Calculated properties

DFT-r2SCAN run on LaPtSi2 (Cmcm) finished: Δ_SC = 0.022 meV, London length λ_L = 50 nm, coherence length = 5000 nm, phonon-enhanced Sommerfeld coefficient = 4.0 mJ/(K² mol of formula units), Fermi-level density of states g(E_F) summed over spin = 0.31 per eV per atom, plasma energy ħω_p = 4.6 eV
r2SCAN+SOC run on RbSc5Te8 (C2/m) (remark: The undoped crystal's own electrons and holes change the coefficient by 10 μV/K or more up to 10¹⁹ per cm³ at 600 K and up to 10¹⁹ at 900 K, and the second set's often at heavier doping and lower temperature too. Those values hang on the gap, and on giving electrons and holes the same relaxation time. r2SCAN usually makes a gap too narrow. HSE06 gives these bands a gap of 0.71 eV) finished: intrinsic S(300 K) along the σ_max axis = 273 uV/K, intrinsic S(600 K) along the σ_max axis = 95 uV/K, intrinsic S(900 K) along the σ_max axis = 42 uV/K, intrinsic thermopower along the second most conductive direction at 300 K = 241 uV/K, intrinsic thermopower along the second most conductive direction at 600 K = 199 uV/K, intrinsic thermopower along the second most conductive direction at 900 K = 167 uV/K